Calculated properties

Task: estimate the r²SCAN+rVV10 result for C15H12BrClN2O3 (space group Cc, #9).
Answer: absolute value of the nuclear quadrupole coupling constant of chlorine 70.8 MHz and frequency of the uppermost Cl NQR line 35.4 MHz

Q: What does r2SCAN meta-GGA give for cerium ruthenium boride (CeRuB2) (space group Pnma, #62)?
A: The absolute value of the nuclear quadrupole coupling constant of boron is 0.349 MHz and the frequency of the uppermost B NQR line is 0.195 MHz.

Q: What does r2SCAN meta-GGA give for MgPd2Au8 (space group Immm)?
A: The absolute value of the nuclear quadrupole coupling constant of palladium is 16.4 MHz and the frequency of the uppermost Pd NQR line is 4.92 MHz.

Q: What does r2SCAN meta-GGA give for SrAg2Al2 intermetallic (space group I4/mmm, #139)?
A: The absolute value of the nuclear quadrupole coupling constant of aluminum is 2.76 MHz and the frequency of the uppermost Al NQR line is 0.829 MHz.

Q: What does r2SCAN meta-GGA give for Sc6Hf2Zr intermetallic (space group P-6m2, #187)?
A: The absolute value of the nuclear quadrupole coupling constant of zirconium is 28.9 MHz and the frequency of the uppermost Zr NQR line is 8.67 MHz.

Task: estimate the r2SCAN meta-GGA result for Ti4VZn intermetallic (space group C2/m, #12).
Answer: absolute value of the nuclear quadrupole coupling constant of zinc 8.88 MHz and frequency of the uppermost Zn NQR line 2.42 MHz

Task: estimate the r2SCAN meta-GGA result for Na3Bi(BO3)(PO4) (space group P21/m).
Answer: absolute value of the nuclear quadrupole coupling constant of boron 2.99 MHz, frequency of the uppermost B NQR line 1.54 MHz, V_zz(P) -1.74 ×10²¹ V/m² and phosphorus electric field gradient (EFG) asymmetry parameter 0.38

Q: What does r²SCAN+rVV10 give for calcium copper zinc antimonide (Ca2CuZn2Sb3) (space group P63/mmc, #194)?
A: The absolute value of the nuclear quadrupole coupling constant of copper is 35.7 MHz, the frequency of the uppermost Cu NQR line is 17.8 MHz, the V_zz(Zn) is 0.90 ×10²¹ V/m², the zinc electric field gradient (EFG) asymmetry parameter is 0.00, the absolute value of the nuclear quadrupole coupling constant of zinc is 2.66 MHz and the frequency of the uppermost Zn NQR line is 0.799 MHz.

Q: What does r2SCAN meta-GGA give for vanadium aluminum boride (VAlB) (space group Cmcm, #63)?
A: The absolute value of the nuclear quadrupole coupling constant of aluminum is 3.36 MHz, the frequency of the uppermost Al NQR line is 1.01 MHz, the V_zz(B) is 0.42 ×10²¹ V/m², the boron electric field gradient (EFG) asymmetry parameter is 0.40, the absolute value of the nuclear quadrupole coupling constant of boron is 0.411 MHz and the frequency of the uppermost B NQR line is 0.211 MHz.

Q: What does r²SCAN+rVV10 give for C6H4BrNO (space group P21/c, #14)?
A: The absolute value of the nuclear quadrupole coupling constant of nitrogen is 4.72 MHz, the frequency of the uppermost N NQR line is 3.81 MHz, the V_zz(Br) is 71.5 ×10²¹ V/m², the bromine electric field gradient (EFG) asymmetry parameter is 0.12, the absolute value of the nuclear quadrupole coupling constant of bromine is 534 MHz and the frequency of the uppermost Br NQR line is 268 MHz.

Task: estimate the r2SCAN meta-GGA result for Mn4Ni2GeSi (space group P-4m2, #115).
Answer: absolute value of the nuclear quadrupole coupling constant of germanium 17.5 MHz, frequency of the uppermost Ge NQR line 2.91 MHz, V_zz(Si) 0.67 ×10²¹ V/m² and silicon electric field gradient (EFG) asymmetry parameter 0.00

Task: estimate the r2SCAN meta-GGA result for ScInGa2 intermetallic (space group P4/mmm, #123).
Answer: absolute value of the nuclear quadrupole coupling constant of indium 184 MHz, frequency of the uppermost In NQR line 30.6 MHz, V_zz(Ga) 6.74 ×10²¹ V/m², gallium electric field gradient (EFG) asymmetry parameter 0.28, absolute value of the nuclear quadrupole coupling constant of gallium 27.9 MHz and frequency of the uppermost Ga NQR line 14.1 MHz

Q: What does r2SCAN meta-GGA give for La3PdPt2Sn3 intermetallic (space group P-62m, #189)?
A: The absolute value of the nuclear quadrupole coupling constant of palladium is 17.1 MHz, the frequency of the uppermost Pd NQR line is 5.13 MHz, the V_zz(Sn) is 10.2 ×10²¹ V/m² and the tin electric field gradient (EFG) asymmetry parameter is 0.45.

Q: What does r2SCAN meta-GGA give for MgCr2Pd9 intermetallic (space group P4/mmm, #123)?
A: The absolute value of the nuclear quadrupole coupling constant of chromium is 0.774 MHz and the frequency of the uppermost Cr NQR line is 0.387 MHz.

Q: What does r²SCAN+U give for Cu2GaF6 (space group Pnnm)?
A: The absolute value of the nuclear quadrupole coupling constant of gallium is 8.52 MHz and the frequency of the uppermost Ga NQR line is 4.29 MHz.

Task: estimate the r2SCAN meta-GGA result for ZrMoAl6 intermetallic (space group P4/mmm, #123).
Answer: absolute value of the nuclear quadrupole coupling constant of molybdenum 7.77 MHz and frequency of the uppermost Mo NQR line 2.33 MHz

Q: What does r2SCAN meta-GGA give for MoNi2Pd intermetallic (space group P4/mmm, #123)?
A: The absolute value of the nuclear quadrupole coupling constant of nickel is 1.62 MHz, the frequency of the uppermost Ni NQR line is 0.809 MHz, the V_zz(Pd) is 1.85 ×10²¹ V/m², the palladium electric field gradient (EFG) asymmetry parameter is 0.00, the absolute value of the nuclear quadrupole coupling constant of palladium is 29.5 MHz and the frequency of the uppermost Pd NQR line is 8.84 MHz.

Q: What does r2SCAN meta-GGA give for V8Ga2Al (space group C2/m)?
A: The absolute value of the nuclear quadrupole coupling constant of aluminum is 5.70 MHz and the frequency of the uppermost Al NQR line is 1.71 MHz.

Task: estimate the r2SCAN meta-GGA result for Zr2VAgN (space group P4/mmm).
Answer: absolute value of the nuclear quadrupole coupling constant of nitrogen 0.245 MHz and frequency of the uppermost N NQR line 0.184 MHz

Q: What does r2SCAN meta-GGA give for Sc2ZrCu3Al3 intermetallic (space group Amm2, #38)?
A: The absolute value of the nuclear quadrupole coupling constant of zirconium is 18.1 MHz and the frequency of the uppermost Zr NQR line is 4.99 MHz.

Q: What does r2SCAN meta-GGA give for NaLi2Cl3 (space group I4/mmm)?
A: The absolute value of the nuclear quadrupole coupling constant of lithium is 0.029 MHz and the frequency of the uppermost Li NQR line is 0.014 MHz.

Task: estimate the r2SCAN meta-GGA result for gold indium gallium antimonide (Au3InGaSb) (space group P21/m, #11).
Answer: absolute value of the nuclear quadrupole coupling constant of gallium 15.1 MHz, frequency of the uppermost Ga NQR line 7.67 MHz, V_zz(Sb) 3.57 ×10²¹ V/m², antimony electric field gradient (EFG) asymmetry parameter 0.20, absolute value of the nuclear quadrupole coupling constant of antimony 46.8 MHz and frequency of the uppermost Sb NQR line 13.9 MHz

Q: What does r²SCAN+U give for lanthanum nickel tin oxide (La2NiSnO6) (space group P21/c, #14)?
A: The absolute value of the nuclear quadrupole coupling constant of nickel is 0.679 MHz, the frequency of the uppermost Ni NQR line is 0.364 MHz, the V_zz(Sn) is -1.32 ×10²¹ V/m² and the tin electric field gradient (EFG) asymmetry parameter is 0.88.

Q: What does r2SCAN meta-GGA give for Na2Mg(SO4)2·4H2O (space group P21/c)?
A: The absolute value of the nuclear quadrupole coupling constant of magnesium is 3.14 MHz, the frequency of the uppermost Mg NQR line is 0.929 MHz, the V_zz(S) is -1.00 ×10²¹ V/m², the sulfur electric field gradient (EFG) asymmetry parameter is 0.48, the absolute value of the nuclear quadrupole coupling constant of sulfur is 1.67 MHz and the frequency of the uppermost S NQR line is 0.867 MHz.

Q: What does r2SCAN meta-GGA give for Sc2CoZn intermetallic (space group P4/mmm, #123)?
A: The absolute value of the nuclear quadrupole coupling constant of cobalt is 6.39 MHz, the frequency of the uppermost Co NQR line is 1.37 MHz, the V_zz(Zn) is -2.10 ×10²¹ V/m², the zinc electric field gradient (EFG) asymmetry parameter is 0.00, the absolute value of the nuclear quadrupole coupling constant of zinc is 6.19 MHz and the frequency of the uppermost Zn NQR line is 1.86 MHz.

Task: estimate the r2SCAN meta-GGA result for barium palladium indium arsenide (Ba2Pd6InAs) (space group R-3m, #166).
Answer: absolute value of the nuclear quadrupole coupling constant of indium 531 MHz, frequency of the uppermost In NQR line 88.5 MHz, V_zz(As) 5.30 ×10²¹ V/m², arsenic electric field gradient (EFG) asymmetry parameter 0.00, absolute value of the nuclear quadrupole coupling constant of arsenic 39.8 MHz and frequency of the uppermost As NQR line 19.9 MHz

Task: estimate the r2SCAN meta-GGA result for RuZnSn intermetallic (space group I4/mmm, #139).
Answer: absolute value of the nuclear quadrupole coupling constant of zinc 29.3 MHz, frequency of the uppermost Zn NQR line 8.40 MHz, V_zz(Sn) -3.12 ×10²¹ V/m² and tin electric field gradient (EFG) asymmetry parameter 0.00

Q: What does r2SCAN meta-GGA give for Ti2V3Ni intermetallic (space group R-3m, #166)?
A: The absolute value of the nuclear quadrupole coupling constant of vanadium is 4.35 MHz, the frequency of the uppermost V NQR line is 0.926 MHz, the V_zz(Ni) is -1.99 ×10²¹ V/m², the nickel electric field gradient (EFG) asymmetry parameter is 0.00, the absolute value of the nuclear quadrupole coupling constant of nickel is 7.78 MHz and the frequency of the uppermost Ni NQR line is 3.89 MHz.

Task: estimate the r2SCAN meta-GGA result for Sc4RuPd2Sn (space group R-3m).
Answer: absolute value of the nuclear quadrupole coupling constant of palladium 22.0 MHz, frequency of the uppermost Pd NQR line 6.61 MHz, V_zz(Sn) -0.09 ×10²¹ V/m² and tin electric field gradient (EFG) asymmetry parameter 0.00

Q: What does r2SCAN meta-GGA give for CaZnGa2 (space group Cmcm)?
A: The absolute value of the nuclear quadrupole coupling constant of zinc is 2.27 MHz, the frequency of the uppermost Zn NQR line is 0.666 MHz, the V_zz(Ga) is 2.40 ×10²¹ V/m², the gallium electric field gradient (EFG) asymmetry parameter is 0.93, the absolute value of the nuclear quadrupole coupling constant of gallium is 9.91 MHz and the frequency of the uppermost Ga NQR line is 5.62 MHz.

Task: estimate the r2SCAN meta-GGA result for La3Co intermetallic (space group P63/mcm, #193).
Answer: absolute value of the nuclear quadrupole coupling constant of cobalt 4.39 MHz and frequency of the uppermost Co NQR line 0.919 MHz

Q: What does r²SCAN+U+rVV10 give for titanium vanadium bromide (TiVBr6) (space group P-31m, #162)?
A: The absolute value of the nuclear quadrupole coupling constant of vanadium is 1.16 MHz, the frequency of the uppermost V NQR line is 0.248 MHz, the V_zz(Br) is -20.3 ×10²¹ V/m², the bromine electric field gradient (EFG) asymmetry parameter is 0.57, the absolute value of the nuclear quadrupole coupling constant of bromine is 151 MHz and the frequency of the uppermost Br NQR line is 79.6 MHz.